Computed values

1. MgNi2Sn (P6_3/mmc): r2SCAN Mg-site V_zz -0.94 ×10²¹ V/m², quadrupole asymmetry parameter for magnesium 0.00, Mg quadrupolar coupling constant C_Q (absolute value) 4.53 MHz, maximum magnesium nuclear quadrupole resonance (NQR) frequency 1.36 MHz, Ni-site V_zz -2.90 ×10²¹ V/m², quadrupole asymmetry parameter for nickel 0.00
2. UAu2Si2 (I4/mmm): r2SCAN Si-site V_zz 1.35 ×10²¹ V/m², quadrupole asymmetry parameter for silicon 0.00